compound & space group & system & functional & remark & result & expt. \\
\hline
Cd1 O2 Rb2 & Ibam & - & AM05 & - & CBM effective mass 0.34 m_e & - \\
hcp Ag & P63/mmc & +2% biaxial strain in the (11-20) plane, other dimensions held & TPSS & - & DOS within ~0.2 eV of E_F 0.283 states/eV per atom; average v_F 13.62 10⁵ m/s & - \\
Ga1 In1 P2 & P3m1 & under 1 GPa & GW (G0W0@PBE) & - & calculated E_g (direct) 1.342 eV & Ga0.5In0.5P (alloy, F-43m) at ambient pressure: band gap 1.9 eV (298 K, direct, random alloy (disordered Ga/In)) \\
InAl2N3 & Cc & - & r2SCAN meta-GGA & - & cell volume per atom 11.9 A^3/atom & - \\
Hf1 La1 Na1 O4 & P4/nmm & - & DFT (PBEsol) & doubtful & m_h* (harmonic average over directions) 6.124 m_e & - \\
In2 P2 S2 Se1 Te5 & P1 & under uniaxial strain of -0.5% in the [010] direction & r2SCAN meta-GGA & doubtful & direction-averaged optical dielectric constant 8.164; polarization-averaged long-wavelength refractive index 2.857 & - \\
Ge1 Li2 S1 Se3 Sn1 & Cm & - & r2SCAN meta-GGA & - & cell volume per atom 24.2 A^3/atom & - \\
C1 N5 Nb6 & R32 & - & PET-OMat-S (machine-learned potential) & - & elastic constant C44 185.3 GPa; ν_H 0.228; aggregate compressional wave velocity V_P 8.498 km s⁻¹; transverse sound velocity v_t of the polycrystalline aggregate 5.047 km s⁻¹; Debye temperature derived from elastic moduli 743.5 K & - \\
In3SbSe2 & I4/mmm & +0.8% uniaxial strain along [110] & DFT (PBEsol) & - & DOS within ~0.2 eV of E_F 0.331 states/eV per atom; ΔE vs. the undeformed cell 0.433 meV per atom; uniaxial tensile stress (negative in compression) 0.678 GPa & - \\
S3 Se1 Te2 Zn6 & C2 & - & r2SCAN meta-GGA & - & m_h* (harmonic average over directions) 0.309 m_e; highest zone-center phonon frequency of the computed cell 291.3 cm⁻¹; mixing energy relative to Zn₂STe and Zn₂SSe in the P-4m2 structure 3.926 meV per atom & - \\
L12 Pt₃Ni & Pm-3m & +6.75% shear, axes [110] and [001] & MACE-MPA-0 (machine-learned potential) & - & ΔE vs. the undeformed cell 19.89 meV per atom; shearing stress 6.462 GPa & - \\
Cs2TiSe3 & Cmcm & -2% biaxial strain in the (010) plane & HSE06 hybrid DFT & without LO-TO splitting & highest Γ-point phonon frequency 358 cm⁻¹ & - \\
Cu1 Hf1 Zr4 & P4/mmm & - & SOGGA & - & cell volume per atom 20.2 A^3/atom & - \\
Ga1 Ni4 Ta1 & F-43m & - & r2SCAN meta-GGA & - & density 11.11 g/cc; average nearest-neighbor distance 2.475 Å; unit-cell edge length a 6.622 Å; mean Ta-site bond distance (CN = 16) 2.776 Å & - \\
Cl1 Li2 Rb1 Se1 & I4mm & - & HSE06 hybrid DFT & - & cell volume per atom 24.6 A^3/atom & - \\
Ba2 Li1 O4 Sc1 & P4/mmm & - & SCAN+rVV10 & - & CBM effective mass 0.58 m_e & - \\